Calculated properties

Calculations on monoclinic AsBiGa2Sn4 [C2] with HSE06 hybrid DFT yield a calculated band-gap energy of 0.00 eV.
With rVV10, we obtain for monoclinic C10H10Cl4N2Pt [C2/m] a calculated band-gap energy of 0.73 eV.